When the W solute atom at the (0001) surface of Ru in P6_3/mmc, #194 (unreconstructed, with the B step (close-packed, with a triangular microfacet), on the vicinal (01-19) surface with terraces 10.5 Å wide on average, between A and B steps in turn, one W per 8.1 Å of step, with W as an adatom on the terrace, in an hcp hollow) is calculated with RPBE on rescaled PBEsol geometries, the W magnetic moment is 0.0 μB.